Computed values

r2SCAN run on Sc6Pb5 [Ibam, no. 72] finished: average Bader volume per Sc atom = 13.4 Å^3, average Bader volume per Pb atom = 38.0 Å^3